{"formula": "TlVSbI6", "sg": "P312", "xc": "r²SCAN+U+rVV10", "volume [A^3/atom]": 41}